DFT results

When Au on Si's site next to Ga on Si's site in diamond cubic Si (space group Fd-3m) (charge 0, spin 1, about C3v symmetry, nucleus: Si with 3 Si at 2.34 to 2.37 Å and 1 Ga at 2.39 Å, 4.01 Å from the atom with the most spin, mean of 3 alike) is calculated with PBEsol on HSE06 geometries (remark: the ground state is unsure), the net spin on the atom (in its Voronoi cell) is 0.030 electrons.